Calculated properties

Task: estimate the MACE-MPA-0 (machine-learned potential) result for AuCuSn8 in C222 (-1% uniaxial strain along [100]).
Answer: energy relative to the unstrained cell 0.305 meV/atom and uniaxial stress, positive in tension -0.384 GPa

Q: What does Stillinger-Weber (force field) give for Zn$_{2}$SSe in R3m (ε_[0001] = +0.8%, uniaxial)?
A: The energy relative to the unstrained cell is 0.473 meV/atom and the uniaxial stress, positive in tension is 0.889 GPa.

Task: estimate the r²SCAN result for Pb2SiSe4 in P21/c (+2% uniaxial strain along [001]).
Answer: energy relative to the unstrained cell 0.704 meV/atom and uniaxial stress, positive in tension 0.395 GPa

Q: What does PET-MAD-S 1.6 (machine-learned potential) give for TiSnO$_{4}$ in Pnc2 (ε_[010] = -2.4%, uniaxial)?
A: The energy relative to the unstrained cell is 3.245 meV/atom and the uniaxial stress, positive in tension is -3.838 GPa.

Q: What does PET-MAD-S 1.6 (machine-learned potential) give for Ta$_{2}$NbRu$_{3}$ in P4/mmm (sheared by +2.25% between the [100] and [001] axes)?
A: The energy relative to the unstrained cell is 1.062 meV/atom and the shear stress is 0.964 GPa.

Task: estimate the GFN1-xTB (tight binding) result for Ga$_{2}$AlPAs$_{2}$ in P3m1 ((0001)-plane biaxial strain: +1%).
Answer: energy relative to the unstrained cell 1.603 meV/atom and mean in-plane stress, positive in tension 1.188 GPa

Task: estimate the PET-OMat-S (machine-learned potential) result for Hf$_{4}$Al$_{2}$CN in P$\bar{3}$m1 ((0001)-plane biaxial strain: -2.4%).
Answer: energy relative to the unstrained cell 17.13 meV/atom and mean in-plane stress, positive in tension -7.452 GPa

Task: estimate the PET-MAD-S 1.6 (machine-learned potential) result for TaVO$_{5}$ in P2$_{1}$/m (biaxially strained by +2.4% in the (001) plane, cell otherwise fixed).
Answer: energy relative to the unstrained cell 12.64 meV/atom and mean in-plane stress, positive in tension 6.061 GPa

Task: estimate the DFT-LDA result for Hf$_{3}$ZrS$_{5}$Se$_{3}$ in Pm (ε_[100] = +1.5%, uniaxial).
Answer: energy relative to the unstrained cell 2.039 meV/atom and uniaxial stress, positive in tension 2.007 GPa

Task: estimate the r²SCAN result for Sn2ZrTiO6 in Amm2 (+0.75% biaxial strain in the (001) plane).
Answer: energy relative to the unstrained cell 1.146 meV/atom and mean in-plane stress, positive in tension 2.001 GPa

Q: What does GFN1-xTB (tight binding) give for SnGe3 in R3m (-1% uniaxial strain along [0001])?
A: The energy relative to the unstrained cell is 0.711 meV/atom and the uniaxial stress, positive in tension is -0.888 GPa.

Q: What does HSEsol give for tetragonal barium titanate in P4mm ((100)-plane biaxial strain: +1.6%) (remark: doubtful: it includes the strain energy of another functional's geometry)?
A: The energy relative to the unstrained cell is 5.075 meV/atom.

Q: What does GGA-PBEsol give for 4H-silicon carbide (uniaxial [11$\bar{2}$0] strain of +2%, laterally clamped)?
A: The energy relative to the unstrained cell is 5.666 meV/atom and the uniaxial stress, positive in tension is 9.395 GPa.

Q: What does PBE+D3(BJ) give for W$_{3}$MoTeSe$_{7}$ in Pm ((001)-plane biaxial strain: +1.5%)?
A: The energy relative to the unstrained cell is 5.884 meV/atom and the mean in-plane stress, positive in tension is 2.995 GPa.

Task: estimate the GGA-PBE result for SnGeO$_{4}$ in P2$_{1}$/c ((100)-plane biaxial strain: -1.5%).
Answer: energy relative to the unstrained cell 5.276 meV/atom and mean in-plane stress, positive in tension -4.841 GPa

Q: What does MACE-MPA-0 (machine-learned potential) give for In4PAsSb2 in Cm (+2% biaxial strain in the (001) plane)?
A: The energy relative to the unstrained cell is 4.815 meV/atom and the mean in-plane stress, positive in tension is 1.197 GPa.

Q: What does revPBE+D3(BJ) give for trigonal tellurium in P3$_{1}$21 ((10$\bar{1}$0)-plane biaxial strain: +1.5%)?
A: The energy relative to the unstrained cell is 3.344 meV/atom and the mean in-plane stress, positive in tension is 1.157 GPa.

Q: What does PBE+D4 give for CdZnO2 in R3m (+1% biaxial strain in the (11-20) plane)?
A: The energy relative to the unstrained cell is 1.413 meV/atom and the mean in-plane stress, positive in tension is 1.598 GPa.

Q: What does SevenNet-0 (machine-learned potential) give for Cs$_{2}$NaFeF$_{6}$ in Fm$\bar{3}$m ((001)-plane biaxial strain: -4.5%)?
A: The energy relative to the unstrained cell is 12.16 meV/atom and the mean in-plane stress, positive in tension is -2.628 GPa.

Q: What does EAM (force field) give for bcc molybdenum (biaxially strained by +1.5% in the (001) plane, cell otherwise fixed)?
A: The energy relative to the unstrained cell is 13.14 meV/atom and the mean in-plane stress, positive in tension is 8.656 GPa.

Q: What does PET-OMat-S (machine-learned potential) give for BaSrZrSnO$_{6}$ in F$\bar{4}$3m (ε_[001] = -1.5%, uniaxial)?
A: The energy relative to the unstrained cell is 2.508 meV/atom and the uniaxial stress, positive in tension is -3.771 GPa.

Q: What does SevenNet-0 (machine-learned potential) give for In3AlSb3As in Pmmm (+1.6% uniaxial strain along [100])?
A: The energy relative to the unstrained cell is 0.909 meV/atom and the uniaxial stress, positive in tension is 0.692 GPa.

Task: estimate the rigid-ion Morse (force field) result for Ruddlesden-Popper strontium orthostannate in I4/mmm ((001)-plane biaxial strain: +1%).
Answer: energy relative to the unstrained cell 2.072 meV/atom and mean in-plane stress, positive in tension 2.159 GPa

Q: What does DFT-LDA give for Sn4S3Se5 in Cm (+2% biaxial strain in the (100) plane)?
A: The energy relative to the unstrained cell is 6.880 meV/atom and the mean in-plane stress, positive in tension is 2.263 GPa.